DFT results

Compound; Symmetry; Method; Remark; Result
NaBeP; P4/nmm; DFT-PBEsol; -; "direction-averaged hole mass mh (harmonic mean) 0.359 m_0; G_VRH 38.40 GPa; Young's modulus (Voigt–Reuss–Hill average) 93.15 GPa; elastic stiffness c11 138.3 GPa; elastic stiffness c12 22.88 GPa"
BaHfAs2O8; C2/m; r2SCAN+D3(BJ)-ATM; doubtful; direction-averaged hole mass mh (harmonic mean) 3.588 m_0
LaBiO4; C2/c; DFT (LDA); -; direction-averaged hole mass mh (harmonic mean) 2.338 m_0
Li2TiTeO6; Fm-3m; mBEEF; doubtful; direction-averaged hole mass mh (harmonic mean) 1.409 m_0
Ba3Sc4O9; R-3; mBEEF; -; direction-averaged hole mass mh (harmonic mean) 1.445 m_0
BaZnTiSe4; P4/nbm; DFT-r2SCAN; -; direction-averaged hole mass mh (harmonic mean) 0.769 m_0
SrCd3C4N8; R-3m; mBJ; doubtful; direction-averaged hole mass mh (harmonic mean) 0.941 m_0
CaZrO3; R3c; LMBJ; -; direction-averaged hole mass mh (harmonic mean) 3.073 m_0